hybrid DFT (HSE06) gives VWIrCu (Pmmm) an energy of formation of -0.07 eV/atom.
HISS+SOC gives Sr3Be3Sb2AsH3 (R3) a mean electron mass of 0.45 m_e.
hybrid DFT (HSE06) gives MoW3O12 (Pm) (-0.8% biaxial strain in the (001) plane) a volume of 13.8 Å³/atom.
r2SCAN+D3(BJ) gives ZrTiSnS6 (P3m1) (+2% uniaxial strain along [11-20], other dimensions held) (remark: without LO-TO splitting) a top optical phonon of 368 cm-1.
r2SCAN+SOC gives HfZr3Pd2 (P4mm) (at 2 GPa) a density of states within about 0.2 eV of the Fermi level of 0.641 states/eV per atom.
MS1 predicts that CuAl5 (P-62m) has a density of states within about 0.2 eV of the Fermi level of 0.394 states/eV per atom.
DFT (r2SCAN) predicts that Tl2ZrF6 (P-3m1) (at 2.5 GPa) has a change in volume of -6.553 %.
DFT (r2SCAN) predicts that MgCN2 (I-42d) has a lowest optical phonon at the zone centre (negative if imaginary) of 83.34 cm⁻¹.
DFT-PBEsol gives YCuTe2 (P-3m1) a lowest optical phonon at the zone centre (negative if imaginary) of 64.91 cm⁻¹.
WC predicts that α′-Ag3In (-0.5% uniaxial strain along [111]) (remark: doubtful: the k-mesh, or the interpolation on it, may be too coarse) has an energy relative to the unstrained cell of 0.038 meV/atom and a uniaxial stress, positive in tension of -0.326 GPa.
DFT-PBEsol predicts that Zr5VN6 (P-3m1) (remark: not the ground state; doubtful) has an energy of formation of -1.77 eV/atom.
DFT-PBEsol gives Ti4SnC2Se (P-6m2) (remark: doubtful) a resistivity from phonons at 300 K (along c) of 57.65 μΩ cm.
DFT (r2SCAN) predicts that Ca2PI (P-3m1) has an energy of formation of -1.59 eV/atom.
hybrid DFT (HSE06) gives ZrTi3B4 (Pmm2) a calculated band gap of 0.00 eV.
DFT-PBEsol predicts that Li2Ni4As3P (Amm2) has an energy of formation of -0.45 eV/atom.
MACE-MPA-0 (machine-learned potential) gives InAl2GaBAs5 (Cm) (+2% biaxial strain in the (001) plane) a lowest optical phonon at the zone centre (negative if imaginary) of 53.49 cm⁻¹.